Calculated properties

Formula	Symmetry	Case	Theory	Remark	Result
Mo$_3$Al$_8$	C2/m, #12	Mo on the Al site (MoAl), the 4i Al site whose nearest neighbor is Al at 2.68 Å, cell with β = 101°	PBEsol + defect scattering theory	not checked against measurements; only the initial slope, as a whole at.% may add far less; may not be converged with the cell's size	Tr(Δρ$_0$)/(3c) (c → 0) 5720 μΩ cm per at.%
CaSi	Cmcm, #63	interstitial N atom (N$_\text{i}$)	r2SCAN + defect scattering theory	not checked against measurements	Tr(Δρ$_0$)/(3c) (c → 0) 41.2 μΩ cm per at.%; residual resistivity increase per at.% of defects along [100], dilute limit 38.9 μΩ cm per at.%; specific residual resistivity along the b axis (dilute limit) 63.7 μΩ cm per at.%; dilute-limit defect resistivity per at.% for current along c 21.0 μΩ cm per at.%
TiSi$_2$	Fddd, #70	interstitial O atom (O$_\text{i}$), with a the shortest axis and c the longest	RPBE + defect scattering theory	not checked against measurements	Tr(Δρ$_0$)/(3c) (c → 0) 15.5 μΩ cm per at.%
YSi	Cmcm, #63	nitrogen displaced off-center from the silicon lattice site	RPBE + defect scattering theory	not checked against measurements; another form has nearly the same energy	Tr(Δρ$_0$)/(3c) (c → 0) 69.0 μΩ cm per at.%
NiSi$_2$	Fm$\bar{3}$m, #225	Si-site Cu (CuSi)	LAK + defect scattering theory	not checked against measurements; the real crystal may never be dilute in its defects	dρ_0/dc (c → 0) 9.14 μΩ cm per at.%
Mo5Si3	I4/mcm	C on Si's site, the 8h Si site	PBEsol + defect scattering theory	not checked against measurements	Tr(Δρ$_0$)/(3c) (c → 0) 32.6 μΩ cm per at.%
HfAl$_3$	I4/mmm, #139	Al on the Hf site (AlHf), D022 structure	r2SCAN + defect scattering theory	not checked against measurements	Tr(Δρ$_0$)/(3c) (c → 0) 27.0 μΩ cm per at.%; residual resistivity increase per at.% of defects along [100], dilute limit 24.9 μΩ cm per at.%; dilute-limit defect resistivity per at.% for current along c 31.3 μΩ cm per at.%
NbSi$_2$	P6$_2$22, #180	Nb-site Ni (NiNb)	PBEsol + defect scattering theory	not checked against measurements	Tr(Δρ$_0$)/(3c) (c → 0) 88.9 μΩ cm per at.%
AlZr$_3$	Pm$\bar{3}$m, #221	Al self-interstitial (Al$_\text{i}$)	r2SCAN + defect scattering theory	not checked against measurements; a host atom left its site as it relaxed; another form has nearly the same energy	dρ_0/dc (c → 0) 49.4 μΩ cm per at.%
Al3Y	P63/mmc	interstitial Cl	LAK + defect scattering theory	not checked against measurements	Tr(Δρ$_0$)/(3c) (c → 0) 45.4 μΩ cm per at.%
Mo3Si	Pm-3n	Al on Mo's site	RPBE + defect scattering theory	not checked against measurements	dρ_0/dc (c → 0) 15.7 μΩ cm per at.%
Al3Zr	I4/mmm	off-center Cl on Zr's site, D023 structure	RPBE + defect scattering theory	not checked against measurements	Tr(Δρ$_0$)/(3c) (c → 0) 55.5 μΩ cm per at.%